At the r2SCAN+rVV10 level, monoclinic Ba2SnS4 (P2_1/m) shows an EFG tensor eigenvalue Vzz for Sn of -1.98 ×10²¹ V/m² and a ηQ(Sn) of 0.54. At the r2SCAN+rVV10 level, monoclinic CsK2CeBr8 (P2/m) shows a magnitude of CQ(K) of 1.47 MHz and a frequency of the uppermost K NQR line of 0.836 MHz.